* Re2PbO6 in P-31m, #162: HSE12s total magnetic moment per atom 0.44 μ_B/atom